Simulation summary

CF₂ adsorbed on AlN(0001) with OH on 3/4 of the top Al atoms and H₂O on the remaining 1/4, coverage 1.00 per nm², reacted: CHF2 (with H from the surface, on O) by HSE06-D3//r2SCAN+rVV10 (remark: not checked against measurements; the slab has an unscreened polarization field; the surface is metastable, as it has a lower form; other products may be lower) => reactive adsorption energy from the gas (negative if exothermic) -3.12 eV